DFT results

Si nitride Si-N bond cleavage by H2F3⁻ (Si(NHSiH3)(NH2)2-NHSiH3 cluster, aqueous phase), 3 extra explicit H2O, [etchant] = 1 M, associative pathway; ωB97M-V/SMD//B3LYP-D4 (remark: this method missed its lab check); product complex (PC) electronic energy relative to infinitely separated reactants: -166.1 kJ/mol
the aqueous cleavage of the Si-N bond of Si(NHSiH3)(OH)2-NHSiH3 (a cluster model of silicon nitride) by OH⁻ with N(CH3)4⁺, 3 further explicit waters, etchant at 1 mol/L, its parts already together, associative path; ωB97M-V/SMD//B3LYP-D4 (remark: this method missed its lab check); product complex (PC) electronic energy relative to infinitely separated reactants: -111.2 kJ/mol
aqueous Si-O scission with H3PO4 as the etching species (SiF3-OSi(OH)3 cluster for SiO2), etchant at 1 mol/L, no additional explicit waters, associative path; ωB97M-V/SMD//B3LYP-D4 (remark: this method missed its lab check); product complex (PC) electronic energy relative to infinitely separated reactants: -21.3 kJ/mol
aqueous oxidation of the Si-Si bond of Si(OH)3-SiH2PH2 (a cluster model of phosphorus-doped silicon) by H2O2, stepwise oxidation mechanism, 3 additional explicit waters, etchant concentration 1 mol/L; ωB97M-V/SMD//B3LYP-D4 (remark: this method missed its lab check); product complex (PC) electronic energy relative to infinitely separated reactants: -599.1 kJ/mol